Computed values

r2SCAN meta-GGA gives Ru4NiSi5 in C2/m a DOS within ~0.2 eV of EF of 0.507 states/eV per atom.
DFT (PBEsol) predicts that the (110) surface of MoPd2 in Cmcm (8.3 Å slab) has an E_vac − EF of 4.2 eV.